First-principles data

According to PBEsol, CsK3Au2Sb2 (space group Pm) has a volume of 35 Å3/atom.